{"compound": "gas-phase reaction SiMe3(NEt2) + HF → SiMe2F(NEt2) + CH4", "method": "PBE0-D3(BJ)", "remark": "not checked against measurements; the barrier from the reactants' complex may be much higher", "enthalpy of activation, ΔH‡, at T = 298 K for a single step, with separated reactants as the zero of enthalpy [kJ/mol]": 124.9, "ΔS^‡ of the elementary step at 298 K and 1 bar, vs. separated reactants [J/(mol K)]": -161}
{"compound": "the gas-phase silylation Cu(acac)2 + SiH4 → Cu(SiH3)(acac) + Hacac", "system": "Hacac: acetylacetone (enol), acac: acetylacetonate", "method": "PBE0-D3(BJ)//ωB97X-D3(BJ)", "remark": "not checked against measurements", "enthalpy barrier at 298 K with respect to the free reactants on the doublet potential energy surface [kJ/mol]": 127.7}